DFT results

Calculations on Ru$_{2}$PtNi(11$\bar{2}$0) [P3m1] (5.4 Å thick) with PBEsol yield an average distance from each atom to its closest neighbor of 2.477 Å, a slab thickness between the outermost nuclei of 4.034 Å and a shortest interatomic distance of 2.421 Å. With PBEsol, we obtain for tetragonal lanthanum dicarbide(1 1 0) (16.5 Å thick) an average distance from each atom to its closest neighbor of 1.737 Å, a slab thickness between the outermost nuclei of 13.80 Å and a shortest interatomic distance of 1.290 Å. Calculations on InGa$_{2}$P$_{3}$(1 0 0) [Imm2] (7.9 Å thick) with PBEsol yield an average distance from each atom to its closest neighbor of 2.366 Å, a slab thickness between the outermost nuclei of 6.476 Å and a shortest interatomic distance of 2.320 Å. Calculations on Ga$_{4}$AlP$_{4}$As(11$\bar{2}$0) [R3m] (5.8 Å thick) with PBEsol yield an average distance from each atom to its closest neighbor of 2.348 Å, a slab thickness between the outermost nuclei of 4.530 Å and a shortest interatomic distance of 2.318 Å.